First-principles data

We ran r2SCAN+rVV10 on hydroxylated anatase TiO2(001), with 4.7 terminal OH per nm² (remark: the real surface's reconstruction is left out; a thin slab's edges, which may be those of its other face) and found that its E_VBM vs. vacuum level is -7.98 eV and its conduction band edge energy on the absolute vacuum scale is -5.15 eV.